Calculated properties

Interstitial Zn in ZrB2 (space group P6/mmm) was studied in r2SCAN (remark: not checked against measurements; may not be converged with the cell's size; it pushes an atom of B off its site), where its dissolution energy of Zn, referenced to bulk Zn equals 7.45 eV.
F trapped at a vacancy of B in NbB2 (space group P6/mmm) (F next to 1 B, including the vacancy's formation, F taken from F2 gas, removed B referred to the pure element) was studied in r2SCAN (remark: not checked against measurements; the real crystal is probably full of vacancies, unlike this ideal one), where its E_sol (no ZPE) equals 1.24 eV and its E_sol (with ZPE) equals 1.28 eV.
Ca on Mo's site in MoN (space group Pnma) (rich limits set by the pure elements or spontaneous vacancies, ignoring other compounds) was studied in RPBE on r²SCAN geometries (remark: not checked against measurements; the perfect host can distort, which makes this less sure), where its heat of solution of bulk calcium at the Mo-rich limit equals 0.01 eV and its heat of solution of bulk calcium at the N-rich limit equals -0.43 eV.
Within r2SCAN, a F interstitial defect in Nb (space group Im3̄m) (energetically favored site, fluorine surrounded by 6 Nb, supplied by HF decomposition giving off H₂) (remark: not checked against measurements) is found to have an E_sol (no ZPE) of 0.48 eV and an E_sol (with ZPE) of 0.42 eV.
Bi on Si's site in TiSi2 (space group Fddd) (rich limits set by the pure elements or spontaneous vacancies, ignoring other compounds) was studied in optB86b-vdW on r²SCAN geometries (remark: not checked against measurements), where its heat of solution of bulk bismuth at the Ti-rich limit equals 1.44 eV and its heat of solution of bulk bismuth at the Si-rich limit equals 2.26 eV.
Interstitial Be in IrO2 (space group P42/mnm) was studied in optB86b-vdW on r²SCAN geometries (remark: not checked against measurements), where its dissolution energy of Be, referenced to bulk Be equals -1.75 eV.
Within r2SCAN, an Ir substitutional on Mo in MoSi₂ (space group I4/mmm) (remark: not checked against measurements; may not be converged with the cell's size) is found to have a solution energy of Ir relative to bulk Ir and bulk Mo of 1.27 eV.
A Sc substitutional on Ta in TaN (space group P6̄2m) (most favorable crystallographically distinct site, rich conditions limited only by the pure elements or spontaneous vacancies, no other intermetallics or compounds included) was studied in PBEsol on r²SCAN geometries (remark: not checked against measurements; may not be converged with the cell's size), where its heat of solution of bulk scandium at the Ta-rich limit equals -1.86 eV and its heat of solution of bulk scandium at the N-rich limit equals -4.55 eV.
Within PBEsol on r²SCAN geometries, an extra Ti atom in amorphous HfSiO4 (charge +2, Fermi level at mid-gap, mean over cells' lowest sites) (remark: not checked against measurements; a learned potential made the glass; this method may prefer other sites) is found to have a heat of solution relative to bulk Ti of -1.00 eV and a solution energy relative to an isolated Ti atom of -6.83 eV.
Within r2SCAN, an Y substitutional on Os in AlOs (space group Pm3̄m) (remark: not checked against measurements) is found to have a solution energy of Y relative to bulk Y and bulk Os of 1.48 eV.
Within r2SCAN, interstitial Ir in amorphous LaAlO₃ (charge state q = 0, lowest-energy site per supercell, averaged over supercells) (remark: not checked against measurements; a learned potential made the glass) is found to have a heat of solution relative to bulk Ir of 3.46 eV and a solution energy relative to an isolated Ir atom of -3.64 eV.
interstitial Re in amorphous Ti₃₇Al₂₇C₃₆ (largest-void insertion with ionic relaxation, mean of the per-site values) was studied in RPBE on r²SCAN geometries (remark: not checked against measurements; a learned potential made the glass; an estimate, as the glass settled further at some sites), where its heat of solution relative to bulk Re equals 0.18 eV.
Within r²SCAN+rVV10 on rescaled r²SCAN geometries, one I atom captured by the Ni monovacancy in AlNi (space group Pm3̄m) (I neighbouring 8 Al and 6 Ni, vacancy creation included, I from HI precursor giving off H₂, Ni removed to its elemental phase) (remark: not checked against measurements) is found to have an E_sol (no ZPE) of 6.69 eV and a heat of solution with the ZPE correction calculated in r2SCAN of 6.71 eV.
Ir on Ru's site in RuTi (space group Pm-3m) was studied in PBEsol on r²SCAN geometries (remark: not checked against measurements), where its solution energy of Ir relative to bulk Ir and bulk Ru equals -0.41 eV.
an extra Pt atom in OSG (SiCOH) in which one quarter of the bridges are CH₂ (q = +1, EF = Eg/2 above the VBM, average of the lowest-energy sites of all cells) was studied in HSE06 on r²SCAN geometries (remark: not checked against measurements; the glass is a bond-switching model), where its solution energy relative to an isolated Pt atom equals -0.84 eV.
A P interstitial defect in Co (space group P6₃/mmc) (FM, lowest-energy site, P coordinated by 8 Co, relative to P2 gas) was studied in r²SCAN on rescaled RPBE geometries (remark: not checked against measurements; this functional tends to overestimate metals' moments), where its E_sol (no ZPE) equals 1.28 eV and its solution energy including RPBE zero-point energy equals 1.33 eV.
Within PBEsol on rescaled r²SCAN geometries, one He atom captured by the W monovacancy in WSi₂ (space group I4/mmm) (He adjacent to 10 Si and 4 W, E_f(vacancy) included, reference states: He gas for the solute, pure W for the removed atom) (remark: not checked against measurements; vacancy energies converge slowly with the cell's size in this crystal) is found to have an E_sol (no ZPE) of 4.31 eV and a heat of solution with the ZPE correction calculated in r2SCAN of 4.42 eV.
an extra Sn atom in amorphous La2O3 (charge +2, Fermi level at mid-gap, mean over cells' lowest sites) was studied in DD-PBE0 on r²SCAN geometries (remark: not checked against measurements; a learned potential made the glass; the glass settled further in some cells; this method may prefer other sites), where its solution energy relative to an isolated Sn atom equals -3.94 eV.
Within RPBE on r²SCAN geometries, Sc on Pd's site in Pd2Si (space group P-62m) (the lowest of the inequivalent sites, rich limits set by the pure elements or spontaneous vacancies, ignoring other compounds) (remark: not checked against measurements) is found to have a heat of solution of bulk scandium at the Pd-rich limit of -0.79 eV and a heat of solution of bulk scandium at the Si-rich limit of -1.78 eV.
One F atom captured by the Ta monovacancy in Ta₅N₆ (space group P6₃/mcm) (lowest-energy Ta site, F coordinated by 2 Ta and 4 N, vacancy formation energy included, F referenced to F₂ gas and Ta to the pure element) was studied in r²SCAN+rVV10 on rescaled r²SCAN geometries (remark: not checked against measurements; the real crystal is probably full of vacancies, unlike this ideal one; a site further from the vacancy may bind it more), where its E_sol (no ZPE) equals -0.43 eV and its heat of solution with the ZPE correction calculated in r2SCAN equals -0.38 eV.
Within PBEsol on r²SCAN geometries, an extra Rh atom in borophosphosilicate glass at a 3:2:14 ratio of B to P to Si (q = -1, EF = Eg/2 above the VBM, average of the lowest-energy sites of all cells) (remark: not checked against measurements; the glass is a bond-switching model) is found to have a heat of solution relative to bulk Rh of 4.07 eV and a solution energy relative to an isolated Rh atom of -2.61 eV.
an extra Ni atom in amorphous Al3O3N (charge +1, Fermi level at mid-gap, mean over cells' lowest sites) was studied in r²SCAN+rVV10 on r²SCAN geometries (remark: not checked against measurements; a learned potential made the glass; the glass settled further in some cells), where its heat of solution relative to bulk Ni equals 1.77 eV and its solution energy relative to an isolated Ni atom equals -3.08 eV.
A Ca substitutional on Ru in Al₃Ru₂ (space group I4/mmm) was studied in r2SCAN (remark: not checked against measurements), where its solution energy of Ca relative to bulk Ca and bulk Ru equals 3.76 eV.
Within r2SCAN, interstitial Sc in amorphous La₂O₃ (q = +3, EF = Eg/2 above the VBM, average of the lowest-energy sites of all cells) (remark: not checked against measurements; a learned potential made the glass; the glass settled further in some cells) is found to have a heat of solution relative to bulk Sc of -6.54 eV and a solution energy relative to an isolated Sc atom of -10.55 eV.